r²SCAN+rVV10 gives the (001) surface of CrSbS3 in Pnma (18.8 Å film) a largest on-site spin moment of 2.924 μ_B.
hybrid DFT (HSE06) predicts that Ti substituting for vanadium in VRu2Si (vanadium ruthenium silicide) in No. 123 (on 1 of 8 sublattice sites) has a largest on-site spin moment of 1.368 μ_B.
mTASK predicts that the (100) surface of BaFeRhAs2 in I-4m2 (4.0 Å film) has a largest on-site spin moment of 3.198 μ_B.
DFT (r2SCAN) predicts that the (010) surface of Na2CuF4 in P21/c (13.8 Å film) has a largest on-site spin moment of 0.759 μ_B.
r²SCAN+rVV10 predicts that Rb2CaNiF6 (rubidium calcium nickel fluoride) in No. 225 has a largest on-site spin moment of 1.766 μ_B.
r²SCAN+rVV10 predicts that CaCoS2O8 in No. 12 has a largest on-site spin moment of 2.655 μ_B.
hybrid DFT (HSE06) predicts that a (010) thin film of chromia (≈8 Å thick, Cr → Mn substitution at the outermost Cr sites) has a largest on-site spin moment of 3.812 μ_B.
mBEEF gives BaMnCO3F2 in No. 176 a largest on-site spin moment of 4.592 μ_B.
r²SCAN+D3(BJ) predicts that BaRhBiO6 (barium rhodium bismuth oxide) in No. 149 has a largest on-site spin moment of 0.980 μ_B.
OFR2 predicts that BaIrPtO6 (barium iridium platinum oxide) in No. 149 (remark: doubtful: the moment doesn't fit the electron count, so bands are partly filled on this k-mesh) has a largest on-site spin moment of 1.200 μ_B.
rMS-RPBEl predicts that a (11-20)-oriented surface of NaCrSe2 (sodium chromium selenide) in No. 160 (5.6 Å thick) has a largest on-site spin moment of 3.350 μ_B.
rVV10 predicts that molybdenum triiodide in No. 59 has a largest on-site spin moment of 1.829 μ_B.